Simulation summary

| Crystal | Symmetry | Case | Method | Result |
|---|---|---|---|---|
| MgCd3Se3Te | Pmm2 | -1% biaxial strain in the (001) plane | DFT (r2SCAN) | maximum distance from Cd to its first-shell neighbors 2.996 Å; out-of-plane strain normal to (001) 0.819 % |
| cadmium metaniobate | C2/m, no. 12 | under biaxial strain of -1.2% in the (001) plane | DFT (r2SCAN) | maximum distance from Cd to its first-shell neighbors 2.372 Å; out-of-plane strain normal to (001) 1.247 % |
| H2CdF4 | C2/m, no. 12 | pressure: 2.5 GPa | DFT (PBEsol) | maximum distance from Cd to its first-shell neighbors 2.340 Å; change in cell volume -5.847 % |
| Pd10CdGaAs2 | Pmmm, no. 47 | under biaxial strain of +1% in the (100) plane | DFT (r2SCAN) | maximum distance from Cd to its first-shell neighbors 2.898 Å; out-of-plane strain normal to (100) -1.210 % |
| Mg4ZnCdO6 | C2, no. 5 | -1% [010] uniaxial strain | hybrid DFT (HSE06) | maximum distance from Cd to its first-shell neighbors 2.309 Å; mean transverse normal strain 0.248 % |
| ordered Cd0.375Hg0.625O | P1, no. 1 | pressure: 8 GPa | r²SCAN+D3(BJ) | maximum distance from Cd to its first-shell neighbors 2.386 Å; change in cell volume -7.116 % |
| CdHg4Se2Te3 | C2/m | at 1.5 GPa | DFT (r2SCAN) | maximum distance from Cd to its first-shell neighbors 2.912 Å; change in cell volume -2.915 % |
| Mg2Cd3S3Se2 | Imm2, no. 44 | - | hybrid DFT (HSE06) | maximum distance from Cd to its first-shell neighbors 2.643 Å |
| CdHg4SeTe4 | Imm2, no. 44 | under biaxial strain of -1% in the (001) plane | DFT (r2SCAN) | maximum distance from Cd to its first-shell neighbors 2.847 Å; out-of-plane strain normal to (001) 1.392 % |
| MgCd2Hg2Te5 | C2/m | at 8 GPa | DFT (r2SCAN) | maximum distance from Cd to its first-shell neighbors 2.943 Å; change in cell volume -11.29 % |
| Mg2Cd3ZnS6 | P2/m, no. 10 | -2% [001] uniaxial strain | DFT (r2SCAN) | maximum distance from Cd to its first-shell neighbors 2.714 Å; mean transverse normal strain 0.354 % |
| CsErCdTe3 | Cmcm | +1.5% uniaxial strain along [001] | DFT (PBEsol) | maximum distance from Cd to its first-shell neighbors 2.832 Å; mean transverse normal strain -0.325 % |
| CsRbNa2Cd2O4 | C2, no. 5 | under biaxial strain of -1.2% in the (001) plane | DFT (r2SCAN) | maximum distance from Cd to its first-shell neighbors 2.254 Å; out-of-plane strain normal to (001) 1.367 % |
| wurtzite-stannite Cu2CdSiS4 | - | pressure: 7.5 GPa | hybrid DFT (HSE06) | maximum distance from Cd to its first-shell neighbors 2.498 Å; change in cell volume -8.018 % |
| Cd3Sn2Se2Te3 | C2/m, no. 12 | under biaxial strain of +0.75% in the (001) plane | DFT (r2SCAN) | maximum distance from Cd to its first-shell neighbors 3.127 Å; out-of-plane strain normal to (001) -0.601 % |
| Cu2CdGeS2Te2 | Fmm2 | - | hybrid DFT (HSE06) | maximum distance from Cd to its first-shell neighbors 2.786 Å |
| Ca2CdPBi | Cmc21 | - | hybrid DFT (HSE06) | maximum distance from Cd to its first-shell neighbors 2.862 Å |
| LiCdInSe3 | Cm, no. 8 | under biaxial strain of +2% in the (010) plane | hybrid DFT (HSE06) | maximum distance from Cd to its first-shell neighbors 2.733 Å; out-of-plane strain normal to (010) -1.294 % |